Computed values

Q: What does CCSD(T)//ωB97X-D3(BJ) give for the gas-phase ion-pair formation e⁻ + Sb(NMe2)2 → Sb(NMe2)⁺ + NMe2⁻ + e⁻ (remark: not checked against measurements)?
A: The thermochemical threshold energy at 0 K is 8.38 eV.

Q: What does HSE06 + Boltzmann transport with a constant mean free path give for BaBi3 (#221) (r2SCAN structure) (remark: the same calculation in r2SCAN missed its lab check; without dispersion, so weakly bound layers or chains may lie too far apart; the lattice has imaginary phonons at 295 K in one or more functionals)?
A: The apparent carrier density from the size of the mean Hall coefficient at 295 K is 4.60 ×10²² cm⁻³ and the Hall mobility at 295 K per nm of mean free path is 1.00 cm²/(V s).

Q: What does r²SCAN-D4//ωB97X-D3(BJ) give for the gas-phase abstraction reaction of H atoms with MoO2Br2 to give MoO2Br and HBr (remark: the same calculation in ωB97M-V missed its lab check on activation energies; a far lower saddle may exist)?
A: The activation enthalpy at 298 K (from separated reactants, doublet path) is 9.0 kJ/mol.

Q: What does PBEsol + transition-state theory with r²SCAN vibrations give for aluminum-on-iridium-site plus iridium monovacancy pair in IrAl (#221) (remark: the same calculation in r2SCAN missed its lab check on diffusion in compounds)?
A: The log10 of the defect's own diffusion coefficient in cm²/s at 300 °C is -35.6.

Task: estimate the r2SCAN result for Zn_Hf near the a-HfO2/a-InGaZn4O7 interface (1.0 Å into the amorphous HfO2 from interface 1, at a site bonded to 5 O) (remark: one site in one model; the glass itself may hold the carrier; the same calculation in HSE06 missed its lab check).
Answer: transition level above valence band of amorphous InGaZn4O7 (+2/0) 0.38 eV and transition level above valence band of amorphous InGaZn4O7 (0/-2) 0.68 eV

Task: estimate the rev-vdW-DF2//r²SCAN+rVV10 result for AlCl3 adsorbed on amorphous InGaZnO4 with 6.9 OH per nm² (coverage 0.86 per nm², intact) (remark: not checked against measurements; one small patch, and a learned potential made the glass; the surface is metastable, as it has a lower form; a bond of the surface opens).
Answer: adsorption energy (against half a free Al2Cl6 molecule) -1.89 eV

Task: estimate the LAK on r²SCAN geometries result for a 3C-SiC crystal (F-43m) with 1.5×10²¹ phosphorus atoms per cubic centimeter incorporated on 3.12% of its carbon sites (periodic array of neutral dopants, at the undoped r2SCAN lattice, no spin-orbit coupling) (remark: the same calculation in HSE06 missed its lab check).
Answer: optical effective mass (undoped host with as many electrons in rigid bands) 0.379 m_e and unscreened plasma energy (undoped host with as many electrons in rigid bands) 2.34 eV

Task: estimate the transition-state theory on r²SCAN+rVV10 result for the reaction SiH4(g) → SiH3* + H* (dissociative adsorption) at the two atoms of one dimer (bare Si and bare Si) on clean Ge(001)-2×1 whose outermost atomic layer is Si (2.56 nm² cell) (remark: this method missed its lab check on barriers).
Answer: log10 of the rate of crossing the barrier in s⁻¹ (from the gas at 1 Torr, per free site, 300 °C) 4.0, log10 of the rate of crossing the barrier in s⁻¹ (from the gas at 1 Torr, per free site, 400 °C) 3.8, log10 of the rate of crossing the barrier in s⁻¹ (from the gas at 1 Torr, per free site, 500 °C) 3.7, log10 of the rate constant of crossing the barrier in s⁻¹ (from the adsorbed state, 300 °C) 10.4, log10 of the rate constant of crossing the barrier in s⁻¹ (from the adsorbed state, 400 °C) 10.7 and log10 of the rate constant of crossing the barrier in s⁻¹ (from the adsorbed state, 500 °C) 10.8

Q: What does B2GP-PLYP-D3(BJ)//ωB97X-D3(BJ) give for the gas-phase dissociative electron attachment e⁻ + Me2SO → CH3SO⁻ + CH3 (parent molecule: dimethyl sulfoxide) (remark: not checked against measurements)?
A: The thermochemical threshold energy at 0 K is 1.20 eV.

Q: What does binary-encounter-Bethe (BEB) theory on Hartree-Fock orbitals with an ωB97M-V threshold give for gaseous SiCl2(NEt2) (name: dichloro(diethylamido)silicon) (remark: not checked against measurements)?
A: The electron-impact ionization rate coefficient (Maxwellian electrons, kT = 2 eV) is 5.5e-16 m³/s, the electron-impact ionization rate coefficient (Maxwellian electrons, kT = 3 eV) is 4e-15 m³/s, the electron-impact ionization rate coefficient (Maxwellian electrons, kT = 5 eV) is 2.6e-14 m³/s and the electron-impact ionization rate coefficient (Maxwellian electrons, kT = 10 eV) is 1.4e-13 m³/s.

Q: What does CCSD(T)//ωB97X-D3(BJ) give for gaseous LaI2 (name: lanthanum diiodide)?
A: The vertical ionization energy is 5.88 eV.

Q: What does rev-vdW-DF2 give for Ni(cyclo[CCHCHCHCH])(CH2CHCH2) adsorbed on Al/Ni-terminated NiAl(110) precovered with 0.6 Ni(Cp) per nm² (1.64 nm² cell)?
A: The shortest bond from adsorbate Ni to surface Ni is 2.42 Å, the shortest bond from adsorbate Ni to surface Al is 2.72 Å, the shortest bond from adsorbate C to surface Ni is 2.02 Å, the shortest bond from adsorbate C to surface Al is 2.24 Å, the longest Ni-C bond length within the adsorbate is 2.11 Å and the longest C-C bond length within the adsorbate is 1.48 Å.

Task: estimate the transition-state theory on HSE06-D3(BJ)//r²SCAN+rVV10 result for HfCl4 adsorbed on a full inhibitor layer of 1,2-ethanedithiol (bound by ethanedithiol + NH2* → C2H5S2* + NH3; 3.4 per nm²) on amorphous Si3N4 film surface with NH2 and NH site densities of 4.3 and 4.3 nm⁻², respectively (1.16 nm² cell) (remark: not checked against measurements; one patch of a glass that a learned potential made; the reference layer relaxed to a lower form; the slab has a lower form; with estimated vibrations).
Answer: Arrhenius activation energy of molecular desorption (250 °C) 1.24 eV, log10 of the rate constant of molecular desorption in s⁻¹ (150 °C) 2.6, log10 of the rate constant of molecular desorption in s⁻¹ (250 °C) 5.4 and log10 of the rate constant of molecular desorption in s⁻¹ (350 °C) 7.4

Task: estimate the PBE0-D3(BJ) result for the gas-phase reaction HfCp(NMe2)3 + H2O → HfCp(NMe2)2(OH) + HNMe2 (remark: not checked against measurements; the reactants first form a complex; the barrier from the reactants' complex may be much higher).
Answer: activation enthalpy at 298 K (one step, from separated reactants) -11.3 kJ/mol and activation entropy at 298 K and 1 bar (one step, from separated reactants) -175 J/(mol K)

Task: estimate the LC-ωPBE-D3(BJ)/SMD//B3LYP-D4 result for the cleavage of the Si-O bond in Si(SiH3)3-OH (Si cluster model) by aqueous H3PO4 (3 further explicit waters, etchant at 1 mol/L, direct path with no adduct) (remark: this method missed its lab check; the change with temperature is unreliable).
Answer: log10 of the Eyring rate per bond in s⁻¹ (80 °C, 1 mol/L of etchant) 3.3 and log10 of the Eyring rate per bond in s⁻¹ (160 °C, 1 mol/L of etchant) 3.3

Task: estimate the RPBE at r²SCAN's lattice result for oxygen at an interstitial site in cubic diamond (C) (charge 0, C2 symmetry, local vibrational mode: the 2nd highest of 2 found about its light atoms, mostly of atoms other than the defect's O).
Answer: harmonic wavenumber 1447 cm-1